Simulation summary

The Mg–S complex (Mg_Ga–S_O) in β-Ga2O3 (0 charge state, total spin 1/2, 3-coordinate O site (average O–Ga distance 1.91 Å) and 6-coordinate Ga site (average Ga–O distance 2.00 Å), approximate point group C1) was studied in PBEsol on HSE06 geometries (remark: this charge is never the stable one), where its net spin on all the Ga atoms equals 0.01 electrons, its net spin on all the Mg atoms equals 0.03 electrons, its net spin on all the O atoms equals 0.43 electrons and its net spin on all the S atoms equals 0.53 electrons.
Within HSE06 on r²SCAN geometries, an extra Mo atom in amorphous Y2O3 (charge 0, mean over cells) (remark: not checked against measurements; a learned potential made the glass; charge or spin leaves the guest in some cells; a saddle is unconfirmed; may be too low, as a lower state was found; a lower path may be missing) is found to have a barrier to migrate 10 Å from its lowest site of 4.26 eV.
Within DFT (r2SCAN), an In atom (bonded to 6 O; to 5 O without the defect; 3.75 Å from the defect) at an O vacancy (charge 0; the missing O was bonded to 4 In; nearest metals In at 2.0 Å, In at 2.1 Å, In at 2.2 Å, In at 2.6 Å and Ga at 3.5 Å) in amorphous indium gallium zinc oxide with an atomic ratio of In:Ga:Zn = 3:1:2 (remark: not checked against measurements; a learned potential made the glass; includes a lasting rearrangement of the glass; with the core hole its sign may differ) is found to have an initial-state In 1s binding-energy shift (relative to its element's mean in the defect-free film) of 0.13 eV and an initial-state In 1s binding-energy shift (relative to the same atom without the defect) of 0.06 eV.
Within DFT (r2SCAN), Cl diffusion along the coincidence interface of Cu(111) with Ta-terminated trigonal Ta2N(0001) (lattices matched 13:9 by surface cells, in-plane rotation 13.9°, Ta2N lattice strained to fit by -1.2% and -1.2%) (remark: this method missed its lab check; an idealized interface) is found to have an activation energy including any defect formation (along [-101]) of 1.81 eV, an activation energy including any defect formation (along [1-21]) of 1.81 eV, an activation energy in the easiest direction minus the bulk's of 0.37 eV and an activation energy in the easiest direction minus the bulk's, plus the segregation energy of -0.57 eV.
the (CH3)3CNH2* → CH3C(CH2)(CH3)NH2* + H* step on the (0001) facet of Ru precovered with 1.3 hfac per nm² (1.59 nm² cell, hfac: hexafluoroacetylacetonate) was studied in rev-vdW-DF2 (remark: this method missed its lab check on clean surfaces' barriers), where its activation barrier from the adsorbed reactant equals 0.51 eV.
Within BEEF-vdW on rescaled rev-vdW-DF2 geometries, subsurface O interstitial in Si-terminated C49-TiSi2(021) (axes a < c < b, the most weakly bound atom of an adsorbed layer of 4.9 O atoms/nm² (4 per cell), with the others left on the surface, most stable site up to 2.37 Å deep) (remark: the same calculation in rev-vdW-DF2 missed its lab check on pure metals; the real surface would probably be partly covered by its own adatoms) is found to have an energy relative to O on the surface of 2.01 eV.
Within RPBE on r²SCAN+rVV10 geometries, a ferroelectric o-phase (Pca21) Hf0.5Zr0.5O2 (001) layer between two grounded N-terminated TiN (111) contacts (8 cation planes thick, ordered alloy, rock-salt TiN strained to fit the film, abrupt single-domain model, polarization counted from cubic fluorite, with 1/2 H added for each outermost cation at its top interface, at the top electrode) (remark: the same calculation in r2SCAN+rVV10 missed its lab check; an electrode reconstructed; includes any change in the interface's bonding) is found to have a change in the electron barrier on polarization switching (pointing away from the electrode minus toward it) of -1.82 eV.
Within DFT (PBEsol), the band of the C-H stretch of CH2 bonded to two Mo and N (the higher in wavenumber of 2 such; one mode per cell) at the reacting site after the step NMe2* → MeN=CH2* + H* (earlier: NMe2 is adsorbed alone) on pristine Mo(110) slab (in-plane cell area of 1.1 nm²) (remark: the product may have lower forms) is found to have a mean length of the stretching bonds of 1.111 Å.
Within r²SCAN molecular dynamics, the recoil ejection of HfF from the surface of surface-fluorinated monoclinic HfO2(-111) (F areal density 18.3 nm⁻²) (kick 25° from the outward normal at a random open azimuth to the group HfF as a whole, which has 3 Hf-O and 4 Hf-F bonds to the surface and whose Hf lies 1.78 Å below the highest atom, 1.31 nm² cell at 0 K, one trajectory after a recoil of 13.0 eV) (remark: may be off, as the trajectory didn't conserve energy well) is found to have a gain in potential energy (at 183.6 fs) of 6.66 eV, a gain in potential energy (at 226.28 fs) of 6.85 eV, a gain in potential energy (at 308.32 fs) of 6.76 eV and a gain in potential energy (at 386.67 fs) of 7.57 eV.
Within r²SCAN on r²SCAN+rVV10 geometries, an N atom (in C2H6N; bonded to 2 C, and to In of the surface) of the adsorbed product of the step Ti(NMe2)4 → Ti(NMe2)3* + NMe2* on bare InP(110) surface (adsorbed at an areal density of 0.68/nm²) (remark: the product may have lower forms) is found to have a Bader charge of N (ground state) of -1.24 e, a Bader charge of N (with the core hole, counting its charge) of -1.19 e and an adsorbate's gain of Bader electrons with the core hole (which overstates the charge transfer) of 0.32.
Within DFT (r2SCAN), Mn substituting for Ni at the coincidence interface of NiAl(110) with Ta-terminated WC-type TaN(0001) (one solute atom per 1.51 nm², matched at 13:20 surface cells, rotated by 16.1°, TaN strained by 1.5% and -0.6%) (remark: not checked against measurements; an idealized interface, with no sites tried inside the TaN; the host has moments that may be an artifact; the conductor would break within itself first) is found to have a free-surface segregation energy from a substitutional site in bulk NiAl (negative if bound) (solute on the TaN fracture surface) of -0.33 eV.
the tetragonal (P42/nmc) phase of ZrO2 with cation-site Al on 3.12% of cation sites and anion-site H on 1.56% of anion sites (cell and ions relaxed to zero stress, single Zr31AlO63H SQS cell) was studied in DFT-LDA (remark: not checked against measurements), where its shortest edge of the pseudocubic cell equals 5.023 Å, its middle edge of the pseudocubic cell equals 5.023 Å and its longest edge of the pseudocubic cell equals 5.092 Å.
An O atom (neighbours Zn at 2.00 Å (which has 4 O), Zn at 2.11 Å (4 O), In at 2.15 Å (6 O), In at 2.21 Å (5 O)) in non-crystalline In-Zn oxide of metal composition In:Zn = 1:5 (quenched sample no. 5, free of defects, convolved with a 1 eV broadening function, energies calibrated on the observed peak of ZnO) was studied in r²SCAN with a full core hole (remark: not checked against measurements; a learned potential made the glass), where its peak cross-section of the O K-edge absorption (1st of 3 peaks) equals 0.77 Mb, its peak cross-section of the O K-edge absorption (2nd of 3 peaks) equals 0.68 Mb and its peak cross-section of the O K-edge absorption (3rd of 3 peaks) equals 1.08 Mb.
Within ωB97M-V//ωB97X-D3(BJ), the gas-phase dissociation Cr(CO)4(SMe2)⁺ → Cr(CO)4⁺ + Me2S (remark: not checked against measurements; far from the other functionals; the double hybrid and the other functionals disagree; a ground state's spin is unsure) is found to have a dissociation energy at 0 K of 1.03 eV.
Within hybrid DFT (HSE06), the C–O complex (C_B–O_N) in c-BN (charge +1, spin 1/2, about C3v symmetry, nucleus: B with 4 N at 1.56 Å, 4.84 Å from the atom with the most spin, mean of 3 alike) (remark: in a test radical the isotropic part was over 25% off the all-electron value) is found to have an isotropic ¹¹B hyperfine coupling a of 1.10 MHz and an axial ¹¹B hyperfine coupling b (A∥ = a + 2b) of 0.26 MHz.
Within hybrid DFT (HSE06), Ca at the Al position (Ca_Al) in wurtzite AlN (No. 186) (charge 0, spin 1/2, about Cs symmetry, nucleus: Ca with 5 N at 2.18 to 2.91 Å, part of the defect, 2.22 Å from the atom with the most spin) is found to have a quadrupole coupling eQVzz/h of ⁴³Ca of -4.01 MHz, a field-gradient asymmetry η of 0.29, a net spin on the atom (in its Voronoi cell) of 0.047 electrons, a net s spin on the atom (in its PAW sphere) of 0.003 electrons, a net p spin on the atom (in its PAW sphere) of 0.014 electrons and a net d spin on the atom (in its PAW sphere) of 0.031 electrons.